First-principles data

At the r²SCAN+rVV10 level, the band of the Si-H stretch of SiH bonded to three Si (one mode per cell) at the reacting site after the step Si-H* + HfI4 → Si-HfI3* + HI on Si(100)-(2×1), with one H on each dimer atom (1.2 nm² cell) (remark: the product may have lower forms) shows a mean length of the stretching bonds of 1.489 Å and a Cartesian force constant between the bond's two atoms (along the bond) of 16.2 eV/Å². At the rev-vdW-DF2 level, the band of the N-C stretch of CH2 bonded to C and N (mixed with the N-C stretch of CH3 bonded to N; skeletal bend at Hf bonded to two N and two O; 2 modes per cell) at the reacting site after the step O-H* + O-Hf(NEtMe)3* → (O)2Hf(NEtMe)2* + HNEtMe (earlier: Hf(NEtMe)4 binds at O-H and loses NEtMe as HNEtMe) on amorphous SiO2 with 4.1 OH per nm² (1.5 nm² cell) (remark: one small patch, and a learned potential made the glass; the product may have lower forms) shows a mean length of the stretching bonds of 1.464 Å.